Sc2Pd12Ge7 in P-6 | r2SCAN | mean atoms-in-molecules (AIM) charge on Sc: 1.64 e | mean atoms-in-molecules (AIM) charge on Pd: -0.39 e | mean atoms-in-molecules (AIM) charge on Ge: 0.19 e
Na₂CaNpO₄ in No. 10 | r²SCAN+U | mean atoms-in-molecules (AIM) charge on Na: 0.87 e | mean atoms-in-molecules (AIM) charge on Ca: 1.54 e | mean atoms-in-molecules (AIM) charge on Np: 2.37 e | mean atoms-in-molecules (AIM) charge on O: -1.41 e